Crystal & Symmetry & Case & Theory & Remark & Average nearest-neighbor outward relaxation at the defect site [angstrom] & Largest atomic shift in the host crystal [angstrom] \\
\hline
ordered Ta$_{1.5}$Nb$_{0.5}$Mo & P4/mmm & neutral antisite Nb on the Ta sublattice (14-fold site), calculated in a cell of 24 atoms & r2SCAN & - & -0.001 & 0.010 \\
MgAu2ZnAl & P3m1 & neutral Al-on-Mg antisite, 30-atom cell & r2SCAN & - & -0.007 & 0.081 \\
CaZrCu$_{2}$ & P4/mmm & neutral vacant Cu site, calculated in a cell of 32 atoms & r2SCAN & - & -0.036 & 0.051 \\
Rh$_{4}$CuAl$_{3}$ & Pmmm & neutral antisite Cu on the Rh sublattice (next to 4 Al and 4 Cu), calculated in a cell of 32 atoms & r2SCAN & - & -0.008 & 0.041 \\
Sr$_{5}$Ga$_{2}$Al$_{3}$Sn & P-6m2 & neutral antisite Al on the Ga sublattice, calculated in a cell of 33 atoms & r2SCAN & - & 0.012 & 0.053 \\
Co$_{2}$CuAl$_{2}$ & I4/mmm & neutral vacant Cu site, calculated in a cell of 25 atoms & PBEsol & - & -0.017 & 0.067 \\
ordered K$_{0.8}$Na$_{0.2}$At & R-3m & neutral vacant K site (site 2 of 2), calculated in a cell of 30 atoms & r2SCAN & - & 0.041 & 0.115 \\
Zr3Ta4C7 & P-1 & neutral Zr vacancy (site 2 of 2), 42-atom cell & r2SCAN & - & 0.103 & 0.119 \\
Y3Rh2AuIn3 & P31m & neutral Au-on-Rh antisite, 27-atom cell & r2SCAN & - & 0.066 & 0.082 \\
Pb8S5Se3 & Pm & neutral Pb vacancy (site 1 of 8), 32-atom cell & r2SCAN & - & 0.151 & 0.209 \\
ordered Cd$_{0.875}$Zn$_{0.125}$Se$_{0.625}$Te$_{0.375}$ & P3m1 & neutral vacant Cd site (site 6 of 7), calculated in a cell of 48 atoms & r2SCAN & - & -0.334 & 0.360 \\
CaMg$_{6}$Y & P-6m2 & neutral vacant Mg site (site 2 of 2), calculated in a cell of 48 atoms & r2SCAN & - & 0.000 & 0.384 \\
Ba$_{4}$Au$_{5}$Ge$_{3}$ & Cm & neutral vacant Ge site (next to 3 Au), calculated in a cell of 36 atoms & r2SCAN & - & 0.267 & 0.331 \\
SrSc$_{2}$Te$_{4}$ & P2$_{1}$/m & neutral vacant Te site (next to 4 Sc), calculated in a cell of 28 atoms & r2SCAN & - & 0.289 & 0.306 \\
Fe$_{4}$PtPd$_{3}$ & Pmma & neutral vacant Pd site (site 3 of 3), calculated in a cell of 32 atoms & PBEsol & - & -0.038 & 0.063 \\
Li2CrCl4 & C2/c & neutral Li vacancy (6-fold site), 28-atom cell & r2SCAN & not the ground state & 0.058 & 0.419 \\